Computed values

Calculations on tetragonal CaMgBi2 (space group I4/mmm) with r2SCAN+rVV10 yield a width of hyperbolic range of 1.20 eV and a mean interband ε2 from 800 to 2500 nm of 4.9.
Calculations on monoclinic Ni3Ir2B2 (space group C2/m) with DFT (r2SCAN) yield a width of hyperbolic range of 0.00 eV and a mean interband ε2 from 800 to 2500 nm of 53.
Calculations on orthorhombic Rb2PtI5 (space group Cmmm) with r2SCAN+rVV10 yield a width of hyperbolic range of 1.59 eV and a mean interband ε2 from 800 to 2500 nm of 0.14.
Calculations on monoclinic PdTe2Se2 (space group C2/m) with r2SCAN+rVV10 yield a width of hyperbolic range of 0.00 eV and a mean interband ε2 from 800 to 2500 nm of 26.
With DFT (r2SCAN), we obtain for tetragonal Sr2RuCuN (space group P4/mmm) a width of hyperbolic range of 0.00 eV and a mean interband ε2 from 800 to 2500 nm of 22.
Calculations on orthorhombic ordered YTe0.75S0.25 (space group Cmmm) with r2SCAN+rVV10 yield a width of hyperbolic range of 0.00 eV and a mean interband ε2 from 800 to 2500 nm of 20.
With DFT (r2SCAN), we obtain for YRh2Si (space group P63/mmc) a width of hyperbolic range of 0.00 eV and a mean interband ε2 from 800 to 2500 nm of 47.
With DFT (r2SCAN), we obtain for monoclinic Sr3Zn2Ga2 (space group C2/m) a width of hyperbolic range of 0.00 eV and a mean interband ε2 from 800 to 2500 nm of 25.
Calculations on tetragonal Ti2AgAu (space group P4mm) with DFT (r2SCAN) yield a width of hyperbolic range of 0.00 eV and a mean interband ε2 from 800 to 2500 nm of 27.
Calculations on tetragonal dimagnesium germanide (space group P4/nmm) with DFT (r2SCAN) yield a width of hyperbolic range of 0.14 eV and a mean interband ε2 from 800 to 2500 nm of 2.6.
Calculations on hexagonal Zr6FeAu2 (space group P-62m) with DFT (r2SCAN) yield a width of hyperbolic range of 0.00 eV and a mean interband ε2 from 800 to 2500 nm of 51.
With DFT (r2SCAN), we obtain for CaMgAuGa (space group C2/m) a width of hyperbolic range of 0.00 eV and a mean interband ε2 from 800 to 2500 nm of 41.
Calculations on tetragonal Y2PdCu3Ge4 (space group P-4m2) with DFT (r2SCAN) yield a width of hyperbolic range of 0.00 eV and a mean interband ε2 from 800 to 2500 nm of 34.
With DFT (r2SCAN), we obtain for monoclinic AgAu2Zn6 (space group C2/m) a width of hyperbolic range of 0.00 eV and a mean interband ε2 from 800 to 2500 nm of 35.
With DFT (r2SCAN), we obtain for tetragonal Ir2HfIn (space group I4/mmm) a width of hyperbolic range of 1.50 eV and a mean interband ε2 from 800 to 2500 nm of 8.2.
Calculations on PuSe2 (space group P4/nmm) with DFT (r2SCAN) yield a width of hyperbolic range of 0.90 eV and a mean interband ε2 from 800 to 2500 nm of 11.